Computed values

Calculations on the aqueous HfF3-OHf(OH)3 + HF reaction (Hf–O cleavage, HfO2 cluster model) (3 added explicit waters, c(etchant) = 1 mol/L, via initial addition of the new group to the metal) with ωB97M-V/SMD//B3LYP-D4 (remark: this method missed its lab check; the change with temperature is unreliable; the metal has fewer neighbors than in many solids, so may react far more easily than its film; the metal may hold too few waters; ωB97M-V's barriers on metals are below measured ones; forms with a further bridge, which can be much lower, were left out) yield a free energy of activation ΔG_act (80 °C, max. rise from reactants or any prior minimum) of 66.0 kJ/mol and a log10 of the pseudo-first-order Eyring rate constant per bond in s⁻¹ at 80 °C and 1 mol/L etchant of 3.1.
With ωB97M-V/SMD//B3LYP-D4, we obtain for the aqueous cleavage of the Si-C bond of SiF3-C2H5 (a cluster model of a low-k film, as made or after a plasma) by HF (3 further explicit waters, etchant at 1 mol/L, associative path) (remark: this method missed its lab check; the change with temperature is unreliable) a free energy of activation ΔG_act (80 °C, max. rise from reactants or any prior minimum) of 146.3 kJ/mol and a log10 of the pseudo-first-order Eyring rate constant per bond in s⁻¹ at 80 °C and 1 mol/L etchant of -8.8.
With ωB97M-V/SMD//B3LYP-D4, we obtain for the aqueous cleavage of the Si-N bond of Si(OSiH3)2(NH2)-NHSiH3 (a cluster model of silicon oxynitride) by HF with HCl (3 further explicit waters, etchant at 1 mol/L, its parts already together, associative path) (remark: this method missed its lab check; the change with temperature is unreliable; probably overstates the barrier, as another protonated group would leave first; another path, with a much lower barrier, may be taken instead; ωB97M-V's Si-N barriers are far below those from measured etch rates) a free energy of activation ΔG_act (80 °C, max. rise from reactants or any prior minimum) of 32.9 kJ/mol and a decadic logarithm of the Eyring–Polanyi rate per bond in s⁻¹ at 80 °C with the pre-formed etchant complex at 1 mol dm⁻³ of 8.0.
With ωB97M-V/SMD//B3LYP-D4, we obtain for the aqueous cleavage of the Si-O bond of Si(CH3)2-O in the ring Si(CH3)2O(SiH2O)3 (a cluster model of a low-k organosilicate) by HF with H3O⁺ (3 additional explicit water molecules, 1 M preassociated etchant, direct pathway without adduct formation) (remark: this method missed its lab check; the change with temperature is unreliable) a free energy of activation ΔG_act (80 °C, max. rise from reactants or any prior minimum) of 98.4 kJ/mol and a decadic logarithm of the Eyring–Polanyi rate per bond in s⁻¹ at 80 °C with the pre-formed etchant complex at 1 mol dm⁻³ of -1.7.
With ωB97M-V/SMD//B3LYP-D4, we obtain for H3O⁺-mediated Si–N hydrolysis in the SiN_x cluster model SiF3-N(SiH3)2 in aqueous acid (no additional explicit waters, 1 M etchant, associative pathway) (remark: this method missed its lab check; the change with temperature is unreliable; with so few waters the barrier may be far off; ωB97M-V's Si-N barriers are far below those from measured etch rates) a free energy of activation ΔG_act (80 °C, max. rise from reactants or any prior minimum) of 101.1 kJ/mol, a log10 of the pseudo-first-order Eyring rate constant per bond in s⁻¹ at 80 °C and 1 mol/L etchant of -2.1, a free energy of activation ΔG_act (160 °C, max. rise from reactants or any prior minimum) of 111.5 kJ/mol and a log10 of the pseudo-first-order Eyring rate constant per bond in s⁻¹ at 160 °C and 1 mol/L etchant of -0.5.